Calculated properties

Q: What does rev-vdW-DF2 give for an adlayer of BH on Rh(111) (1.01 nm² cell)?
A: The WF at 1.0 per nm² is 5.47 eV, the layer-averaged Bader charge of the adsorbates at a surface density of 1.0 nm⁻² is 0.23 e, the WF at 4.0 per nm² is 5.56 eV, the layer-averaged Bader charge of the adsorbates at a surface density of 4.0 nm⁻² is 0.26 e, the WF at 6.0 per nm² is 5.61 eV and the layer-averaged Bader charge of the adsorbates at a surface density of 6.0 nm⁻² is 0.27 e.

Task: estimate the rev-vdW-DF2 result for layer of Al adatoms on the (110) surface of Mo (lateral cell area: 1.12 nm²).
Answer: WF at 14.3 per nm² 4.59 eV and layer-averaged Bader charge of the adsorbates at a surface density of 14.3 nm⁻² 0.20 e

Q: What does r2SCAN+rVV10 give for pseudomorphic nickel on titanium (0001) (1 monolayer) (remark: the slab's magnetism may be an artefact)?
A: The Φ is 4.06 eV, the nearest-neighbor distance from the first layer to substrate Ti is 2.44 Å, the surface-layer spin moment per atom, magnitude, from Hirshfeld analysis is 0.00 μB and the d-band centre of the outermost atomic layer, referenced to the Fermi energy is -1.48 eV.

Q: What does PBEsol on rescaled r2SCAN geometries give for a freestanding 0.65-nm-diameter nanowire oriented along the [100] direction of Ta (Im-3m, #229) (6 atoms/cell) (remark: this method missed its lab check on elements' work functions)?
A: The work function Φ is 3.75 eV.

Q: What does rev-vdW-DF2 give for an adlayer of iPr-dad on Ni/Si-terminated NiSi(111) (1.54 nm² cell, iPr-dad: 1,4-diisopropyl-1,4-diazabutadiene)?
A: The WF at 2.6 per nm² is 3.04 eV and the layer-averaged Bader charge of the adsorbates at a surface density of 2.6 nm⁻² is -1.48 e.

Q: What does RPBE on rescaled r2SCAN geometries give for a freestanding (110) thin film (t = 2.26 nm) of Cu-Al compound CuAl<sub>2</sub> (I4/mcm, #140) (21 atomic planes, both surfaces truncated at the Al plane 1.35 Å above the next Al plane) (remark: this method missed its lab check on elements' work functions)?
A: The work function Φ is 4.32 eV.

Task: estimate the rev-vdW-DF2 result for N(CH<sub>3</sub>)<sub>2</sub> adlayer on Si-terminated NbSi<sub>2</sub>(10-12) (lateral cell area: 1.53 nm²).
Answer: WF at 3.9 per nm² 3.46 eV and layer-averaged Bader charge of the adsorbates at a surface density of 3.9 nm⁻² -0.75 e

Q: What does r²SCAN give for a freestanding (111) thin film (t = 1.55 nm) of NiSi<sub>2</sub> (nickel silicide) (Fm-3m, #225) (15-atomic-layer slab, Si-terminated on both sides, unrelaxed spacing of 0.78 Å to the subsurface Ni layer) (remark: this method missed its lab check on elements' work functions)?
A: The work function Φ is 4.69 eV.

Q: What does rev-vdW-DF2 give for an adlayer of atomic Zn on Ir(111) (1.03 nm² cell) (remark: lies above a mixture of thinner and denser layers in rev-vdW-DF2)?
A: The WF at 9.7 per nm² is 4.64 eV, the layer-averaged Bader charge of the adsorbates at a surface density of 9.7 nm⁻² is 0.23 e, the WF at 11.6 per nm² is 4.67 eV, the layer-averaged Bader charge of the adsorbates at a surface density of 11.6 nm⁻² is 0.22 e, the WF at 13.6 per nm² is 4.72 eV and the layer-averaged Bader charge of the adsorbates at a surface density of 13.6 nm⁻² is 0.20 e.

Task: estimate the rev-vdW-DF2 result for the NO adsorbate layer on the mixed Si–Ti termination of C54 TiSi<sub>2</sub>(131) (axis convention a < b < c) (lateral cell area: 1.11 nm²) (remark: the surface itself rearranges; at best metastable in rev-vdW-DF2).
Answer: WF at 7.2 per nm² 6.36 eV, layer-averaged Bader charge of the adsorbates at a surface density of 7.2 nm⁻² -1.78 e, WF at 8.1 per nm² 6.43 eV and layer-averaged Bader charge of the adsorbates at a surface density of 8.1 nm⁻² -1.76 e

Task: estimate the r²SCAN result for a free-standing 1.18 nm thick (001) film of NbAs (I41md) (8 atomic layers, unlike faces with the top one Nb-terminated, with 8.3 Cl atoms/nm² adsorbed in an ordered layer on the top face) (remark: this method missed its lab check on elements' work functions).
Answer: (Φ<sub>top</sub> + Φ<sub>bottom</sub>)/2 5.34 eV

Task: estimate the r2SCAN+rVV10 result for NiAl (110) surface, bare before adsorption, with 8.7 × 10¹⁴ Br atoms/cm² adsorbed (A = 0.92 nm² per surface cell) (remark: this method missed its lab check on level shifts).
Answer: Φ 4.71 eV and Φ(modified) − Φ(unmodified) -0.16 eV

Q: What does PBEsol on rescaled r2SCAN geometries give for a freestanding (100) thin film (t = 0.42 nm) of TiN (titanium nitride) (Fm-3m, #225) (2 ML thick) (remark: this method missed its lab check on elements' work functions)?
A: The work function Φ is 2.64 eV.

Task: estimate the rev-vdW-DF2 result for CH adlayer on the Ni-terminated δ-Ni<sub>2</sub>Si(100) surface (lattice parameters b < a < c) (lateral cell area: 1.05 nm²).
Answer: WF at 7.6 per nm² 4.24 eV and layer-averaged Bader charge of the adsorbates at a surface density of 7.6 nm⁻² -1.14 e

Q: What does r2SCAN+rVV10 give for a pseudomorphically strained Ag thin film on an adsorbate-free ZrN(100) substrate (1 monolayer)?
A: The Φ is 4.73 eV, the nearest-neighbor distance from the first layer to substrate N is 2.50 Å, the first-layer Bader charge per atom is -0.20 e, the surface-layer spin moment per atom, magnitude, from Hirshfeld analysis is 0.00 μB and the d-band centre of the outermost atomic layer, referenced to the Fermi energy is -3.91 eV.

Task: estimate the rev-vdW-DF2 result for surface-bound OH on the (111) facet of platinum (lateral cell area: 1.29 nm²).
Answer: WF at 11.7 per nm² 6.17 eV, layer-averaged Bader charge of the adsorbates at a surface density of 11.7 nm⁻² -0.33 e, WF at 14.8 per nm² 6.38 eV, layer-averaged Bader charge of the adsorbates at a surface density of 14.8 nm⁻² -0.29 e, WF at 16.3 per nm² 6.36 eV and layer-averaged Bader charge of the adsorbates at a surface density of 16.3 nm⁻² -0.31 e